First-principles data

gas-phase dissociative ionization e⁻ + InMe2(SH) → InMe2⁺ + SH + 2 e⁻ by r2SCAN-D4//ωB97X-D3(BJ) (remark: not checked against measurements) → thermochemical threshold energy at 0 K 9.21 eV
atomic oxygen on the aluminum-terminated (111) facet of NiAl in the CsCl structure (one adatom per cell), 128 Å² surface cell by r2SCAN (remark: not checked against measurements) → fraction of reflected electrons that keep their in-plane wavevector 0.78, fraction of electrons reflected into another band 0.09
reaction Ru(EtCp)(dmpd)* → Ru(cyclo[C(CHCH3)CHCHCHCH])(dmpd)* + H* on Ru(0001) precovered with 1.3 dmpd per nm², 1.59 nm² cell, dmpd: 2,4-dimethylpentadienyl by r2SCAN+rVV10//rev-vdW-DF2 (remark: the same calculation in rev-vdW-DF2 missed its lab check on clean surfaces' barriers; it binds differently on the clean surface) → energy of the transition state less that on the clean surface, both relative to the gas 0.61 eV
Si-terminated IrSi(011) with one Ir atom 0.6 Å below the surface replaced by Ga, axes b < a < c, Ga relaxes off the site by RPBE on rescaled rev-vdW-DF2 geometries (remark: the same calculation in rev-vdW-DF2 missed its lab check on pure metals) → substitution energy (Ga taken from gaseous GaH3 minus 3/2 H2, Ir returned to solid Ir) -0.59 eV
gas-phase dissociative electron attachment e⁻ + SnH(OMe)2 → Sn(OMe)2 + H⁻ by CCSD(T)//ωB97X-D3(BJ) (remark: not checked against measurements) → thermochemical threshold energy at 0 K 0.14 eV
CaHgSn (P63mc), r2SCAN structure by r2SCAN + SOC + Boltzmann transport with a constant mean free path (remark: the same calculation in r2SCAN missed its lab check; a component's sign depends on the scattering that is assumed; so anisotropic that a polycrystal's value can lie far from the mean) → ordinary weak-field Hall coefficient at 295 K (negative if electron-like) (field along a) -81.0 ×10⁻¹⁰ m³/C, ordinary weak-field Hall coefficient at 295 K (negative if electron-like) (field along c) -84.0 ×10⁻¹⁰ m³/C, ordinary weak-field Hall coefficient at 295 K (negative if electron-like) (averaged over directions) -82.0 ×10⁻¹⁰ m³/C
α-Ga2O3 (R-3c), C-for-O substitution (C(O)), charge +4, C relaxed off the site, like an interstitial beside a vacancy, no free-carrier scattering, averaged over directions by r2SCAN + T-matrix and Boltzmann transport (remark: this method missed its lab check on dopants that give free carriers; the defect's scattering is probably a little low) → lattice thermal conductivity at 300 K (1e17 defects/cm³) 16.3 W/(m K), lattice thermal conductivity at 300 K (1e18 defects/cm³) 16.2 W/(m K), lattice thermal conductivity at 300 K (1e19 defects/cm³) 14.9 W/(m K), lattice thermal conductivity at 300 K (1e20 defects/cm³) 9.98 W/(m K), lattice thermal conductivity at 300 K (1e21 defects/cm³) 4.54 W/(m K)
a-InGaZnO4 with OH coverage of 6.9 nm⁻², surface O atom (bonded to Mo of the adsorbate; 1.9 Å above the adsorbate-free surface's top heavy atom) beside reacted MoF6 (turned into F6MoO (with O from the slab, on In and Zn)), coverage 0.86 per nm² by r2SCAN on r2SCAN+rVV10 geometries (remark: one small patch, and a learned potential made the glass; the surface is metastable, as it has a lower form; other products may be lower) → Bader charge of O (ground state) -0.69 e
elementary step *SiH2F → *SiH2 + *F on the Si/Ti-terminated (131) facet of TiSi2 (C54 structure, a < b < c) by optB88-vdW//rev-vdW-DF2 (remark: not checked against measurements) → reaction energy (each species adsorbed separately) -0.62 eV
the gas-phase reaction ZrEt4 + HF → ZrEt3F + C2H6 by CCSD(T)//PBE0-D3(BJ) (remark: not checked against measurements) → reaction enthalpy at 298 K -242.6 kJ/mol
MoOCl2 adsorbed on the Mo (110) facet by optB88-vdW//rev-vdW-DF2 (remark: the same calculation in rev-vdW-DF2 missed its lab check; some starts fell apart, so it may be short-lived) → adsorption energy (negative if bound) -5.03 eV, formation energy (against Mo(s), HCl(g), H2O(g) and H2(g)) -4.26 eV
MgO (Fm-3m), N on O's site, charge -1, no free-carrier scattering, 1e20 defects/cm³ by r2SCAN + T-matrix and Boltzmann transport (remark: this method missed its lab check on dopants that give free carriers; the defect's scattering is probably a little low) → mean phonon-defect scattering rate (2 THz) 0.0067 ns⁻¹, mean phonon-defect scattering rate (3 THz) 0.10 ns⁻¹, mean phonon-defect scattering rate (4 THz) 0.54 ns⁻¹, mean phonon-defect scattering rate (6 THz) 4.9 ns⁻¹, mean phonon-defect scattering rate (8 THz) 31 ns⁻¹, mean phonon-defect scattering rate (12 THz) 61 ns⁻¹